First-principles data

crystal & system & functional & remark & IR intensity per cell from the dynamic dipole normal to the surface [km/mol] \\
\hline
α-cristobalite SiO$_2$(101) surface with 4.9 single silanol groups per nm² & band of the O-C stretch of CH3 bonded to O (2 modes per cell) at the reacting site after the step O-H* + SiPh(OMe)3 → O-SiPh(OMe)2* + MeOH, 1.6 nm² supercell & rev-vdW-DF2 & not checked against measurements; the product may have lower forms & 11 \\